Task: estimate the r2SCAN+U result for La7Mo7O30 (space group R-3).
Answer: calculated electronic band gap 1.07 eV